Simulation summary

When BiPaV2O8 (space group I-4m2) is calculated with DFT (r2SCAN), the resistivity times mean free path along worst axis is 436 ×10⁻¹⁶ Ω m² and the spin polarisation of current is 100 %.
When Nb5S4 (space group I4/m) is calculated with DFT (r2SCAN), the field gradient Vzz (S) is 1.92 ×10²¹ V/m², the field gradient's asymmetry (S) is 0.70, the quadrupole coupling size (S) is 3.23 MHz and the highest NQR line (S) is 1.74 MHz.
When BaHfSe3 (space group C2/c) is calculated with r2SCAN+SOC, the valence spin splitting is 0.00 meV, the valence spin splitting coefficient α is 0.00 eV Å, the conduction spin splitting is 0.00 meV and the conduction spin splitting coefficient α is 0.00 eV Å.
When Hf2BiSb (space group P4mm) is calculated with DFT (r2SCAN), the reflectance (450 nm) is 45 %, the reflectance (550 nm) is 47 %, the reflectance (633 nm) is 49 % and the reflectance (650 nm) is 49 %.